First-principles data

Crystal	Space group	Case	Theory	Remark	Result
10-cation-layer free-standing (110) slab of NaCl-type MgO (Fm-3m)	-	uncapped, lattice free to relax in plane, pre-relaxation areas	r2SCAN+rVV10	not checked against measurements; the k-mesh can miss a band edge	electron affinity E_vac − EC (bulk EC, avg. of both faces) 0.04 eV
surface reaction Al(CH3)2_ads → Al(CH3)_ads + CH3_ads over Mo(110)	-	-	r2SCAN+rVV10//rev-vdW-DF2	the same calculation in rev-vdW-DF2 missed its lab check; no saddle, as the path falls straight to the products; the top lies below the separated reactants or products	barrier along the proposed path, relative to the adsorbed reactant -0.10 eV
Si(100)-(2×1):H,OH with one of each on every dimer and all OH along the same edge of the row	-	Ga atom (bonded to 3 C, and to O of the surface) of intact adsorbed GaMe3, coverage 0.85 × 10¹⁴ cm⁻²	HSE06 ΔSCF on r2SCAN+rVV10 geometries	not checked against measurements	chemical shift of the Ga 2p3/2 binding energy referenced to Ga bonded to 3 C in trimethylgallium (TMG) vapor -2.27 eV
amorphous indium zinc oxide with an atomic In:Zn ratio of 1:5	-	Zn atom (bonded to 4 O; 3.62 Å from the defect) at an O vacancy holding two H (charge +2; as one H on metal and a hydroxyl; the missing O was bonded to 3 In; nearest metals In at 2.1 Å, In at 2.2 Å, In at 2.9 Å, Zn at 3.5 Å and In at 3.6 Å)	DFT-r2SCAN	such values missed their lab check; a learned potential made the glass	⁶⁷Zn C_Q 23.0 MHz; EFG tensor asymmetry 0.57
initially bare TiN(100), then modified (N replaced by O: 8.4 per nm²)	-	recoil ejection of Ti from the surface, kick along the outward normal to the Ti atom, which has 2 Ti-N and 3 Ti-O bonds to the surface and lies 0.36 Å below the highest atom, 0.71 nm² cell at 0 K, one trajectory after a recoil of 6.922 eV	r2SCAN molecular dynamics	-	PE gain (t = 111.95 fs) 5.73 eV; PE gain (t = 142.83 fs) 5.90 eV
the gas-phase dissociative electron attachment e⁻ + Mo(CO)3(CNMe) → Mo(CO)3 + CNMe⁻ (as loosely held pieces)	-	CNMe: methyl isocyanide	PBE0-D3(BJ)//ωB97X-D3(BJ)	not checked against measurements	thermochemical reaction threshold ΔE(0 K) 2.18 eV
a-In-Ga-Sn-O (In:Ga:Sn = 4:1:1) containing an H_i defect	-	+1 charge state, Ga–OH–In hydroxyl, d(Ga–O) = 1.90 Å, d(In–O) = 2.12 Å, d(H···O) = 1.88 Å to the next O	DFT-r2SCAN	a learned potential made the glass; this method's wavenumbers just missed their lab check	harmonic O-H stretching frequency 3397 1/cm; O–H bond distance 0.982 Å; Bader atomic charge of H 0.61 e
amorphous Si3N4, surface groups: 4.3 NH2/nm² + 4.3 NH/nm²	-	reaction [C5H7O2]* + Mo(cht)(CO)3 → [C5H7O2]Mo(cht)(CO)2* + CO (Mo(cht)(CO)3 = tricarbonyl(cycloheptatriene)molybdenum) at a full inhibitor layer of acetylacetone (enol) (bound by Hacac + NH2* → C5H7O2* + NH3; 3.4 per nm²), surface cell area 1.16 nm²	r2SCAN+rVV10	not checked against measurements; an unconfirmed saddle; its edge-sharing tetrahedra may be unusually reactive; one patch of a glass that a learned potential made; the slab has a lower form	ETS relative to the separated reactants 0.74 eV; activation energy from the adsorbed state 1.40 eV
amorphous oxide with a metal composition of In:Ga:Zn = 10:1:1	-	H atom (of a hydroxyl; nearest O at 0.970 and 1.91 Å; its O has In at 2.08 Å (which has 5 O), In at 2.13 Å (6 O)) at interstitial H (charge +1; as a hydroxyl; nearest metals In at 2.5 Å, In at 2.7 Å, Ga at 2.7 Å, In at 2.8 Å and In at 2.9 Å)	LAK on r2SCAN geometries	such values missed their lab check, which had only other elements; a learned potential made the glass; includes a lasting rearrangement of the glass	nuclear quadrupole coupling constant C_Q of ²H 0.280 MHz; EFG tensor asymmetry 0.01
Si(001)–SiO2 interface model 2	-	O atom (bonded to 2 Si at 1.61 to 1.62 Å with an angle of 159°; 3.5 Å from the defect's centre; 0.2 Å into the Si from the interface) at a Si dangling bond (backed by three O) (charge 0; spin moment 1 μB; 2.6 Å into the amorphous SiO2 from the interface) in a stack	PBEsol ΔSCF on HSE06 geometries	atoms' shifts narrowly missed their lab check; one small model of the interface; the mean of any spin-split line; includes this model's interface dipole	ΔEB(O 1s) referenced to the average line position inside the a-SiO2 layer without the defect -1.12 eV
initially bare α-quartz SiO2(0001), closed by siloxane bridges, after adsorbing 1.4 HF per nm²	-	1.44 nm² cell	r2SCAN+rVV10	a rebuilt layer, which a real surface needn't reach; from a provisional projection	average Si-O back-bond ICOHP before surface modification (bonds that stay intact, surface Si that receives 1 added F) -9.12 eV; ICOHP_avg,after of retained Si–O back bonds for surface Si coordinated by 1 added F -9.07 eV
Mg-substituted wurtzite ZnO (16.7% cation-site substitution)	-	(0001) film, +3% epitaxial strain, one Zn40Mg8O48 SQS supercell	DFT-PBEsol	not checked against measurements	a-axis lattice constant 3.333 Å; c 5.020 Å
reaction ScCp2* → Sc(Cp)* + (Cp)* on Al/Sc-terminated Al3Sc(111)	-	-	RPBE//rev-vdW-DF2	-	Ea from the adsorbed reactant 0.45 eV
an isolated pair of neutral Zr and Bi atoms	-	lowest electronic state found	scalar-relativistic r2SCAN	-	ΔE from the lowest to the next-lowest electronic configuration found at R = 2.2 Å 0.19 eV; ΔE from the lowest to the next-lowest electronic configuration found at R = 2.4 Å 0.13 eV
yttrium aluminum garnet (YAG)	-	Zr(Al), lattice site of multiplicity 16 and Wyckoff letter a, bonded to 6 O, bond lengths averaging 1.92 Å	r2SCAN with HSE06 band edges + a polaron self-interaction correction	such peaks were too low in GaN; this method missed its lab check on levels	peak photon energy emitted if hole capture by the 0 charge state is radiative 4.23 eV
gaseous GeF3	-	name: trifluorogermyl radical	ωB97M-V//ωB97X-D3(BJ)	-	cation energy change on optimisation from the neutral molecule's geometry -1.40 eV; E(anion, optimized) − E(anion, neutral geometry) -0.79 eV
gas-phase dissociation Nb(O)Me3 → Nb(O)Me2 + CH3	-	-	B2GP-PLYP-D3(BJ)//ωB97X-D3(BJ)	not checked against measurements	energy required to break the bond at T = 0 K 3.09 eV
(2×2)-O_hcp/Ru(0001) at θ_O = 0.25	-	surface Ru atom (bonded to O and 9 Ru, and to Ge of the adsorbate; 1.1 Å below the adsorbate-free surface's top heavy atom) beside reacted GeH4 (split into GeH3 (on Ru) and H (on Ru)), coverage 0.99 × 10¹⁴ cm⁻²	r2SCAN ΔSCF on r2SCAN+rVV10 geometries	its lab check passed, but had no case like this; other products may be lower	Ru 3d5/2 binding energy (referenced to the Fermi level, calibrated to one measured line) 280.01 eV; Ru 3d5/2 CLS relative to the substrate component 0.02 eV; ΔBE_initial(Ru 3d5/2) vs. substrate peak 0.11 eV; final-state (screening) contribution to the Ru 3d5/2 binding energy shift from the substrate line -0.09 eV
bare RuAl(110) surface	-	surface Ru atom (bonded to 6 Al and 4 Ru, and to S of the adsorbate; 0.2 Å above the adsorbate-free surface's top heavy atom; one of 2 alike) beside reacted SF4 (split into FS (on Ru), F (on Al) and 2 × F (on Al and Ru)), coverage 1.00 × 10¹⁴ cm⁻²	PBEsol ΔSCF on r2SCAN+rVV10 geometries	its lab check passed, but had no case like this; its calibration, in a metal, may not carry over; other products may be lower	Ru 3d5/2 binding energy (referenced to the Fermi level, calibrated to one measured line) 279.07 eV
amorphous In-Ga-Zn oxide (In:Ga:Zn = 2:1:1)	-	In atom (bonded to 5 O; 3.81 Å from the defect) at an O vacancy (charge +2; the missing O was bonded to 3 In and 1 Zn; nearest metals In at 2.4 Å, Zn at 2.5 Å, In at 2.6 Å, In at 2.6 Å and In at 3.4 Å)	DFT-r2SCAN	such values missed their lab check, which had only other elements; a learned potential made the glass	¹¹⁵In NQCC (C_Q) -180 MHz; EFG tensor asymmetry 0.86
fluorinated monoclinic ZrO2(001) carrying 7.5 μ-F per nm², after 3.7 HF per nm² have adsorbed	-	1.07 nm² supercell	r2SCAN+rVV10	from a provisional projection	H-O ICOHP (avg.), added H attached to 1 O -9.24 eV; mean H-O bond order (ICOBI) for added H bonded to 1 O 0.77
perovskite-type SrTiO3	-	(111) film clamped to the lattice of BaSnO3, space group Cc, pseudocubic axes a ≤ b ≤ c	DFT-PBEsol	the same calculation in r2SCAN+rVV10 missed its lab check; the cell is polar, so this may be a frozen ferroelectric's response; r2SCAN+rVV10 missed a lab check of how strain shifts anatase's soft mode; omits the quantum motion that keeps real SrTiO3 non-polar	soft-mode frequency along the a axis 121 1/cm; polar soft-mode frequency ωSM along b 82 1/cm; soft-mode wavenumber along c 81 1/cm; relative contribution of the soft mode to the lattice dielectric constant along a 0.34; soft-mode dielectric strength normalised to the sum over all polar phonons (E ∥ b) 0.19; fraction of the c-axis ionic permittivity due to the soft mode 0.18
aqueous-phase reaction SiH3-SiH3 + OH⁻ (Si–Si cleavage, Si cluster model)	-	associative attack at 1 molar etchant, with 3 more water molecules included explicitly	LC-ωPBE-D3(BJ)/SMD//B3LYP-D4	this method missed its lab check	G(product complex) − G(separated reactants) at 25 °C -59.4 kJ mol⁻¹
Ca7Tl3N2	Cmmm	DFT-r2SCAN optimised structure, c0 < a0 < b0	DFT-r2SCAN	-	vF (Fermi-surface average) 5.13 ×10⁵ m/s